Simulation summary

When orthorhombic Cs₂SnBrCl₃I₂ [Aem2, no. 39] is calculated with PBE0-1/3 (remark: doubtful: it includes the strain energy of another functional's geometry), the energy relative to the Fmm2 ordering is 4.749 meV/atom. We ran TPSS on orthorhombic PbHg₃S₂Se₂ [Pmm2, no. 25] (Amm2-ordered) (remark: doubtful: it includes the strain energy of another functional's geometry) and found that its energy relative to the Fmm2 ordering is 7.727 meV/atom. When orthorhombic ordered PbSe₀.₅S₁.₅ [Pma2, no. 28] is calculated with PBEsol, the energy relative to the Fmm2 ordering is -0.537 meV/atom. When orthorhombic ordered ZrNBr₀.₂₅Cl₀.₂₅I₀.₅ [Ama2, no. 40] is calculated with rev-vdW-DF2, the energy relative to the Fmm2 ordering is -1.727 meV/atom. We ran PET-OMat-S (machine-learned potential) on orthorhombic AgAuAl [Cmmm, no. 65] and found that its energy relative to the Fmm2 ordering is 16.85 meV/atom. We ran LDA on orthorhombic ordered In₀.₅Ga₀.₅Te₀.₇₅S₀.₂₅ [Cmcm, no. 63] (remark: doubtful: it includes the strain energy of another functional's geometry) and found that its energy relative to the Fmm2 ordering is -2.107 meV/atom. We ran HSE06 on monoclinic Li₂HgSiS₂Se₂ [C2, no. 5] and found that its energy relative to the Fmm2 ordering is 0.319 meV/atom. We ran r2SCAN on triclinic Cu₂HgSnS₂Se₂ [P1, no. 1] and found that its energy relative to the Fmm2 ordering is 10.20 meV/atom. We ran vdW-DF-cx on Ag2CdSiSe2Te2 [Pc] (remark: doubtful: it includes the strain energy of another functional's geometry) and found that its energy relative to the Fmm2 ordering is -8.546 meV/atom. We ran r2SCAN on orthorhombic Ag₃ZrSe₄ [Pmm2, no. 25] (remark: doubtful: it includes the strain energy of another functional's geometry) and found that its energy relative to the Fmm2 ordering is 30.08 meV/atom. When SnAl2GeP4 [Amm2] (Amm2 order with 100% unlike pairs) is calculated with HSE06 (remark: doubtful: it includes the strain energy of another functional's geometry), the energy relative to the Fmm2 ordering is 6.664 meV/atom. We ran HSE06 on orthorhombic Cu₂CdSnS₂Se₂ [Amm2, no. 38] and found that its energy relative to the Fmm2 ordering is -0.768 meV/atom.